DFT results

Calculations on Zn2SiO4 (I-42d) (-3% biaxial strain in the (001) plane) with DFT (PBE) yield a strain normal to the (001) plane of 4.005 %.